Simulation summary

- Si–O bond scission in Si(OSiH₃)(OH)₂-OSiH₃, a molecular model of SiO₂, via acidic hydrolysis with H₃O⁺ in water, plus 4 explicit H2O, etchant conc. 1 M, proceeding associatively: PBE0-D3(BJ)/SMD//B3LYP-D4 (remark: this method missed its lab check; probably too high, as the hydronium must stay beside the bond) Gibbs energy of the reactant complex relative to the separated reactants (25 °C) 17.8 kJ/mol, Gibbs energy of the first intermediate relative to the separated reactants (adduct, 25 °C) 72.1 kJ/mol, Gibbs energy of the second intermediate relative to the separated reactants (adduct, 25 °C) 83.2 kJ/mol, Gibbs energy of the third intermediate relative to the separated reactants (adduct, 25 °C) 83.9 kJ/mol, Gibbs energy of the product complex relative to the separated reactants (25 °C) 39.0 kJ/mol